First-principles data

With CCSD(T)//ωB97X-D3(BJ), we obtain for dissociative electron ionisation of an isolated GeHBr molecule into GeH⁺, atomic bromine and 2 outgoing electrons (remark: not checked against measurements) a minimum energy thermochemically required for the reaction at 0 K of 11.16 eV.